DFT results

Task: estimate the HSE12s result for Pb2SSe [C2/m] (remark: doubtful).
Answer: mh* (harmonic average over directions) 0.130 mₑ

Task: estimate the HSE06 result for Cs2InScS4 [P-3m1] (remark: doubtful).
Answer: mh* (harmonic average over directions) 0.686 mₑ